Relaxed structures from a DFT study of Be on Ga's site at the perfect basal screw dislocation in GaN (P63mc)

They can include metastable forms and reference structures, such as a clean host or a free molecule. Learned potentials proposed many of the starting structures, and made any amorphous part.

The defect in the perfect supercell (BeGa287N288, charge +1), relaxed in r2SCAN:
576
Lattice="16.5425 -15.5511 0 16.5425 15.5511 0 0 0 12.7345" pbc="T T T"
Ga 14.712 -12.969 -0.001
N 20.212 -11.033 0.001
N 12.866 -8.421 0
N 18.381 -8.426 0
N 23.896 -8.421 0.001
Ga 9.188 -7.78 0.001
Ga 14.707 -7.787 0
Ga 20.218 -7.787 0.001
N 9.186 -5.827 0.001
N 14.703 -5.832 0
N 20.219 -5.832 0
N 25.735 -5.828 0
Ga 7.347 -5.185 0.001
Ga 12.865 -5.191 0
Ga 18.381 -5.193 -0.001
Ga 23.896 -5.191 -0.001
N 7.346 -3.234 0.002
N 12.864 -3.237 0.001
N 18.381 -3.239 0
N 23.898 -3.237 0
N 29.415 -3.235 -0.001
Ga 9.183 -2.596 0.003
Ga 14.703 -2.599 0.001
Ga 20.22 -2.6 0
Ga 25.737 -2.597 -0.001
Ga 3.643 -2.542 0.004
N 3.562 -0.605 0.002
N 9.179 -0.643 0.002
N 14.701 -0.646 0.001
N 20.22 -0.646 -0.001
Ga 7.334 -0.005 0.002
Ga 12.862 -0.006 0.001
Ga 18.38 -0.008 0
N 7.349 1.948 0.003
N 12.864 1.947 0.002
N 18.381 1.945 0
N 23.897 1.947 -0.001
Ga 3.634 2.542 0.005
Ga 9.185 2.586 0.003
Ga 14.703 2.585 0.001
Ga 20.219 2.585 0
Ga 25.736 2.587 -0.001
N 9.19 4.539 0.001
N 14.704 4.538 0
N 20.219 4.537 0
N 25.733 4.54 -0.001
Ga 7.349 5.176 0.001
Ga 12.867 5.179 0
Ga 18.38 5.176 0
Ga 23.894 5.179 -0.001
N 12.869 7.133 0.001
N 18.38 7.128 0
N 23.893 7.132 0
Ga 9.191 7.77 0.001
Ga 14.708 7.774 0.001
Ga 20.218 7.769 0.001
N 14.71 9.727 -0.001
N 20.217 9.717 0.001
Ga 18.38 10.364 -0.001
N 18.38 12.296 0.001
Ga 14.714 12.96 0
N 0.978 -0.605 1.497
N 15.627 -13.605 1.587
Ga 17.485 -13.009 1.558
N 11.948 -11.012 1.59
N 17.465 -11.034 1.587
Ga 15.632 -10.385 1.588
Ga 21.132 -10.385 1.586
N 10.108 -8.419 1.592
N 15.625 -8.427 1.591
N 21.137 -8.427 1.591
Ga 11.947 -7.782 1.592
Ga 17.462 -7.787 1.592
Ga 22.974 -7.785 1.593
N 6.427 -5.825 1.592
N 11.945 -5.828 1.592
N 17.461 -5.832 1.592
N 22.977 -5.83 1.592
Ga 10.106 -5.188 1.592
Ga 15.623 -5.192 1.591
Ga 21.138 -5.192 1.591
Ga 26.655 -5.189 1.59
N 4.584 -3.227 1.585
N 10.105 -3.235 1.593
N 15.622 -3.238 1.593
N 21.14 -3.238 1.592
N 26.657 -3.235 1.591
Ga 6.419 -2.59 1.592
Ga 11.943 -2.598 1.593
Ga 17.461 -2.6 1.593
Ga 22.978 -2.599 1.592
Ga 28.497 -2.595 1.59
N 6.407 -0.64 1.588
N 11.941 -0.645 1.593
N 17.46 -0.647 1.592
N 22.979 -0.646 1.591
N 28.496 -0.643 1.588
Ga 4.541 -0.009 1.558
Ga 10.101 -0.005 1.592
Ga 15.622 -0.007 1.592
Ga 21.139 -0.007 1.591
Ga 26.658 -0.005 1.589
Ga 32.223 -0.009 1.56
N 4.591 1.946 1.594
N 10.107 1.948 1.594
N 15.623 1.946 1.593
N 21.139 1.946 1.592
N 26.655 1.948 1.59
Ga 6.422 2.583 1.593
Ga 11.945 2.587 1.594
Ga 17.461 2.585 1.593
Ga 22.977 2.586 1.592
Ga 28.495 2.586 1.591
N 6.432 4.537 1.593
N 11.947 4.54 1.592
N 17.461 4.537 1.592
N 22.976 4.538 1.591
Ga 10.108 5.178 1.592
Ga 15.623 5.178 1.591
Ga 21.137 5.178 1.591
Ga 26.653 5.179 1.59
N 10.111 7.132 1.593
N 15.624 7.13 1.592
N 21.137 7.13 1.593
Ga 11.95 7.771 1.592
Ga 17.463 7.77 1.593
Ga 22.973 7.773 1.593
N 11.951 9.724 1.591
N 17.463 9.718 1.591
Ga 15.633 10.374 1.589
Ga 21.13 10.374 1.586
N 15.638 12.324 1.588
Ga 17.48 13.009 1.567
Ga 1.834 -0.009 3.125
N 18.382 -13.605 3.183
Ga 14.716 -12.968 3.177
N 14.707 -11.014 3.182
N 20.219 -11.015 3.186
Ga 12.87 -10.374 3.18
Ga 18.378 -10.386 3.176
N 12.866 -8.421 3.183
N 18.38 -8.427 3.183
N 23.896 -8.42 3.184
Ga 9.189 -7.78 3.184
Ga 14.706 -7.785 3.182
Ga 20.218 -7.788 3.183
N 9.186 -5.827 3.184
N 14.703 -5.83 3.183
N 20.219 -5.832 3.183
N 25.736 -5.827 3.183
Ga 7.347 -5.186 3.182
Ga 12.865 -5.19 3.183
Ga 18.381 -5.193 3.183
Ga 23.897 -5.19 3.182
N 7.345 -3.233 3.183
N 12.864 -3.237 3.185
N 18.381 -3.239 3.184
N 23.899 -3.237 3.183
N 29.418 -3.233 3.181
Ga 3.673 -2.591 3.183
Ga 9.183 -2.595 3.185
Ga 14.703 -2.599 3.185
Ga 20.22 -2.6 3.184
Ga 25.738 -2.597 3.183
N 3.676 -0.644 3.186
N 9.178 -0.643 3.183
N 14.701 -0.646 3.184
N 20.22 -0.646 3.183
N 25.738 -0.644 3.182
N 31.269 -0.639 3.167
Ga 7.333 -0.005 3.177
Ga 12.862 -0.006 3.184
Ga 18.38 -0.008 3.184
Ga 23.899 -0.006 3.182
Ga 29.428 -0.005 3.172
N 7.348 1.948 3.185
N 12.864 1.947 3.185
N 18.381 1.945 3.184
N 23.897 1.947 3.183
N 29.415 1.948 3.18
Ga 3.674 2.581 3.184
Ga 9.185 2.586 3.186
Ga 14.703 2.586 3.185
Ga 20.219 2.585 3.184
Ga 25.736 2.587 3.183
N 9.189 4.54 3.185
N 14.704 4.539 3.184
N 20.219 4.537 3.184
N 25.733 4.54 3.182
Ga 7.35 5.177 3.183
Ga 12.867 5.179 3.184
Ga 18.381 5.178 3.184
Ga 23.895 5.179 3.182
N 12.868 7.132 3.184
N 18.381 7.13 3.185
N 23.893 7.132 3.183
Ga 9.191 7.77 3.185
Ga 14.707 7.774 3.183
Ga 20.218 7.774 3.183
N 14.709 9.726 3.18
N 20.216 9.727 3.182
Ga 12.872 10.365 3.181
Ga 18.378 10.374 3.176
N 18.377 12.324 3.174
Ga 14.718 12.961 3.177
N 15.626 -13.603 4.774
Ga 17.466 -12.969 4.77
N 11.949 -11.012 4.773
N 17.462 -11.014 4.775
Ga 15.625 -10.376 4.773
Ga 21.136 -10.374 4.774
N 10.108 -8.419 4.775
N 15.623 -8.422 4.775
N 21.138 -8.421 4.776
Ga 11.947 -7.781 4.775
Ga 17.462 -7.786 4.775
Ga 22.976 -7.782 4.777
N 6.431 -5.827 4.776
N 11.945 -5.828 4.775
N 17.461 -5.831 4.775
N 22.978 -5.828 4.775
Ga 10.106 -5.188 4.775
Ga 15.623 -5.192 4.775
Ga 21.138 -5.192 4.774
Ga 26.656 -5.188 4.774
N 4.592 -3.235 4.777
N 10.104 -3.235 4.776
N 15.622 -3.238 4.776
N 21.14 -3.238 4.775
N 26.659 -3.235 4.774
Ga 6.428 -2.595 4.777
Ga 11.943 -2.597 4.777
Ga 17.461 -2.6 4.776
Ga 22.979 -2.598 4.776
Ga 28.499 -2.595 4.773
N 0.928 -0.639 4.76
N 6.428 -0.643 4.778
N 11.941 -0.644 4.776
N 17.46 -0.646 4.776
N 22.979 -0.645 4.775
N 28.502 -0.642 4.769
Ga 4.587 -0.004 4.77
Ga 10.101 -0.005 4.774
Ga 15.621 -0.007 4.776
Ga 21.14 -0.007 4.775
Ga 26.661 -0.005 4.771
Ga 32.176 -0.005 4.765
N 4.594 1.949 4.779
N 10.106 1.948 4.777
N 15.622 1.946 4.777
N 21.14 1.946 4.776
N 26.657 1.948 4.773
Ga 6.43 2.587 4.778
Ga 11.945 2.586 4.777
Ga 17.461 2.585 4.777
Ga 22.978 2.586 4.775
Ga 28.496 2.586 4.773
N 6.433 4.54 4.777
N 11.947 4.54 4.776
N 17.461 4.538 4.776
N 22.976 4.539 4.775
Ga 10.108 5.179 4.776
Ga 15.624 5.179 4.775
Ga 21.137 5.179 4.774
Ga 26.653 5.179 4.773
N 10.111 7.132 4.776
N 15.625 7.133 4.775
N 21.136 7.132 4.775
Ga 11.95 7.772 4.776
Ga 17.463 7.774 4.775
Ga 22.974 7.771 4.776
N 11.952 9.725 4.774
N 17.464 9.727 4.773
Ga 15.627 10.367 4.773
Ga 21.134 10.364 4.774
N 15.627 12.318 4.774
Ga 17.466 12.962 4.769
N 18.379 -13.603 6.367
Ga 14.71 -12.965 6.367
N 14.705 -11.012 6.366
N 20.219 -11.012 6.368
Ga 12.868 -10.373 6.365
Ga 18.38 -10.376 6.366
N 12.865 -8.42 6.367
N 18.381 -8.422 6.367
N 23.896 -8.419 6.368
Ga 9.189 -7.78 6.368
Ga 14.705 -7.783 6.367
Ga 20.219 -7.783 6.368
N 9.187 -5.827 6.368
N 14.703 -5.829 6.367
N 20.219 -5.829 6.367
N 25.736 -5.827 6.367
Ga 7.348 -5.188 6.367
Ga 12.864 -5.19 6.367
Ga 18.38 -5.192 6.367
Ga 23.897 -5.189 6.367
N 7.348 -3.235 6.37
N 12.863 -3.236 6.369
N 18.381 -3.238 6.368
N 23.9 -3.236 6.367
N 29.414 -3.234 6.366
Ga 3.674 -2.594 6.37
Ga 9.185 -2.596 6.37
Ga 14.702 -2.599 6.369
Ga 20.22 -2.6 6.368
Ga 25.739 -2.597 6.367
N 3.676 -0.643 6.369
N 9.185 -0.643 6.369
N 14.7 -0.645 6.368
N 20.22 -0.646 6.367
N 25.741 -0.643 6.365
N 31.257 -0.642 6.364
Ga 1.837 -0.005 6.365
Ga 7.345 -0.004 6.368
Ga 12.861 -0.006 6.368
Ga 18.381 -0.007 6.367
Ga 23.9 -0.006 6.365
Ga 29.419 -0.004 6.364
N 7.35 1.949 6.37
N 12.864 1.947 6.369
N 18.381 1.946 6.368
N 23.898 1.947 6.366
N 29.412 1.948 6.365
Ga 3.674 2.586 6.37
Ga 9.188 2.587 6.37
Ga 14.703 2.586 6.369
Ga 20.219 2.586 6.368
Ga 25.737 2.586 6.367
N 9.19 4.54 6.369
N 14.704 4.54 6.368
N 20.219 4.539 6.367
N 25.734 4.539 6.366
Ga 7.351 5.178 6.368
Ga 12.866 5.179 6.367
Ga 18.38 5.179 6.367
Ga 23.895 5.179 6.366
N 12.868 7.132 6.368
N 18.38 7.132 6.368
N 23.894 7.132 6.368
Ga 9.192 7.771 6.368
Ga 14.707 7.772 6.368
Ga 20.218 7.772 6.368
N 14.708 9.725 6.366
N 20.217 9.724 6.368
Ga 12.87 10.364 6.366
Ga 18.38 10.368 6.367
N 18.378 12.32 6.368
Ga 14.712 12.957 6.367
N 15.625 -13.603 7.957
Ga 17.465 -12.969 7.966
N 11.949 -11.011 7.958
N 17.462 -11.014 7.959
Ga 15.625 -10.376 7.958
Ga 21.136 -10.374 7.96
N 10.108 -8.419 7.959
N 15.623 -8.421 7.959
N 21.138 -8.421 7.96
Ga 11.947 -7.781 7.96
Ga 17.462 -7.786 7.961
Ga 22.976 -7.782 7.961
N 6.43 -5.827 7.96
N 11.944 -5.827 7.96
N 17.461 -5.831 7.959
N 22.978 -5.828 7.959
Ga 10.106 -5.188 7.96
Ga 15.623 -5.192 7.959
Ga 21.138 -5.192 7.959
Ga 26.656 -5.188 7.958
N 4.591 -3.235 7.962
N 10.104 -3.235 7.962
N 15.622 -3.238 7.96
N 21.14 -3.238 7.959
N 26.658 -3.235 7.959
Ga 6.428 -2.595 7.963
Ga 11.943 -2.597 7.962
Ga 17.461 -2.6 7.96
Ga 22.979 -2.598 7.959
Ga 28.499 -2.595 7.96
N 0.927 -0.638 7.973
N 6.427 -0.643 7.962
N 11.941 -0.644 7.961
N 17.46 -0.646 7.959
N 22.979 -0.645 7.957
N 28.502 -0.642 7.96
Ga 4.586 -0.004 7.964
Ga 10.1 -0.005 7.962
Ga 15.621 -0.007 7.959
Ga 21.14 -0.007 7.958
Ga 26.661 -0.005 7.958
Ga 32.175 -0.005 7.962
N 4.593 1.949 7.961
N 10.106 1.948 7.963
N 15.623 1.946 7.96
N 21.14 1.946 7.958
N 26.656 1.948 7.958
Ga 6.43 2.587 7.964
Ga 11.945 2.586 7.962
Ga 17.461 2.585 7.96
Ga 22.978 2.586 7.959
Ga 28.496 2.586 7.959
N 6.433 4.54 7.96
N 11.947 4.54 7.96
N 17.461 4.538 7.959
N 22.976 4.539 7.958
Ga 10.108 5.179 7.96
Ga 15.624 5.179 7.959
Ga 21.137 5.179 7.959
Ga 26.653 5.179 7.958
N 10.111 7.132 7.96
N 15.625 7.133 7.96
N 21.136 7.133 7.96
Ga 11.95 7.772 7.96
Ga 17.463 7.774 7.961
Ga 22.974 7.772 7.96
N 11.951 9.725 7.959
N 17.464 9.727 7.961
Ga 15.626 10.367 7.959
Ga 21.133 10.364 7.961
N 15.627 12.318 7.959
Ga 17.465 12.963 7.968
N 14.706 -11.013 9.55
Ga 12.869 -10.374 9.55
N 20.22 -0.646 9.55
N 25.738 -0.644 9.549
Ga 23.898 -0.006 9.549
N 23.897 1.947 9.55
N 29.414 1.948 9.55
N 25.733 4.54 9.55
N 18.38 -13.605 9.551
Ga 14.714 -12.968 9.556
N 20.219 -11.015 9.551
Ga 18.377 -10.385 9.556
N 12.866 -8.42 9.551
N 18.38 -8.427 9.552
N 23.895 -8.42 9.552
Ga 9.189 -7.78 9.552
Ga 14.706 -7.785 9.553
Ga 20.218 -7.787 9.554
N 9.186 -5.826 9.552
N 14.703 -5.83 9.551
N 20.219 -5.832 9.551
N 25.736 -5.827 9.55
Ga 7.346 -5.186 9.553
Ga 12.865 -5.19 9.551
Ga 18.381 -5.193 9.551
Ga 23.897 -5.19 9.551
N 7.344 -3.233 9.556
N 12.864 -3.237 9.552
N 18.381 -3.239 9.551
N 23.898 -3.237 9.55
N 29.417 -3.233 9.551
Ga 3.672 -2.591 9.557
Ga 9.182 -2.595 9.556
Ga 14.703 -2.599 9.552
Ga 20.22 -2.6 9.551
Ga 25.737 -2.597 9.551
N 3.674 -0.644 9.552
N 9.178 -0.643 9.556
N 14.701 -0.646 9.552
N 31.268 -0.639 9.562
Ga 1.831 -0.009 9.604
Ga 7.333 -0.005 9.56
Ga 12.862 -0.006 9.552
Ga 18.38 -0.008 9.55
Ga 29.428 -0.005 9.554
N 7.347 1.948 9.556
N 12.864 1.947 9.553
N 18.381 1.945 9.551
Ga 3.672 2.582 9.557
Ga 9.185 2.586 9.555
Ga 14.703 2.586 9.552
Ga 20.219 2.585 9.551
Ga 25.736 2.587 9.55
N 9.189 4.539 9.553
N 14.704 4.538 9.551
N 20.219 4.538 9.55
Ga 7.349 5.177 9.553
Ga 12.866 5.179 9.551
Ga 18.381 5.178 9.55
Ga 23.895 5.179 9.55
N 12.868 7.132 9.551
N 18.381 7.13 9.551
N 23.893 7.132 9.552
Ga 9.191 7.77 9.552
Ga 14.707 7.774 9.553
Ga 20.217 7.774 9.553
N 14.709 9.726 9.553
N 20.216 9.727 9.554
Ga 12.872 10.365 9.55
Ga 18.377 10.374 9.557
N 18.376 12.325 9.562
Ga 14.717 12.961 9.557
N 15.625 -13.605 11.142
N 11.948 -11.011 11.141
N 17.465 -11.033 11.147
Ga 15.631 -10.385 11.142
Ga 21.131 -10.385 11.148
N 10.108 -8.419 11.143
N 15.625 -8.427 11.142
N 21.137 -8.427 11.145
Ga 11.947 -7.782 11.143
Ga 17.462 -7.787 11.144
Ga 22.974 -7.785 11.145
N 6.427 -5.825 11.144
N 11.945 -5.828 11.143
N 17.461 -5.832 11.143
N 22.977 -5.83 11.143
Ga 10.106 -5.188 11.143
Ga 15.623 -5.192 11.143
Ga 21.138 -5.192 11.142
Ga 26.655 -5.189 11.142
N 10.105 -3.235 11.145
N 15.622 -3.238 11.143
N 21.14 -3.238 11.143
N 26.657 -3.235 11.142
Ga 11.944 -2.598 11.145
Ga 17.461 -2.6 11.143
Ga 22.978 -2.599 11.143
Ga 28.497 -2.595 11.143
N 11.941 -0.644 11.144
N 17.46 -0.647 11.143
N 22.979 -0.645 11.141
N 28.496 -0.643 11.141
Ga 10.101 -0.005 11.145
Ga 15.622 -0.007 11.143
Ga 21.139 -0.007 11.142
Ga 26.658 -0.005 11.14
N 4.59 1.946 11.144
N 10.106 1.948 11.145
N 15.623 1.946 11.143
N 21.139 1.946 11.142
N 26.655 1.948 11.141
Ga 11.945 2.587 11.145
Ga 17.461 2.585 11.143
Ga 22.977 2.586 11.142
Ga 28.495 2.586 11.141
N 6.431 4.537 11.145
N 11.947 4.54 11.143
N 17.461 4.537 11.142
N 22.976 4.539 11.142
Ga 10.108 5.178 11.143
Ga 15.623 5.178 11.143
Ga 21.137 5.178 11.142
Ga 26.652 5.179 11.141
N 10.111 7.132 11.143
N 15.624 7.13 11.143
N 21.137 7.13 11.143
Ga 11.95 7.771 11.144
Ga 17.462 7.77 11.143
Ga 22.972 7.773 11.144
N 11.951 9.724 11.142
N 17.463 9.718 11.143
Ga 15.633 10.374 11.142
Ga 21.13 10.373 11.149
N 15.638 12.325 11.145
Ga 17.483 -13.009 11.18
N 4.583 -3.227 11.153
Ga 6.419 -2.59 11.15
N 0.979 -0.603 11.241
N 6.406 -0.64 11.151
Ga 4.54 -0.009 11.175
Ga 32.222 -0.009 11.163
Ga 6.421 2.583 11.15
Ga 17.479 13.011 11.171
N 18.38 -13.721 12.733
N 14.704 -11.015 12.733
Ga 12.869 -10.374 12.732
Ga 18.38 -10.384 12.733
N 25.737 -0.644 12.732
N 31.251 -0.644 12.732
Be 1.834 0.009 12.721
Ga 23.898 -0.006 12.733
Ga 29.422 -0.004 12.73
N 29.411 1.948 12.732
Ga 12.872 10.364 12.733
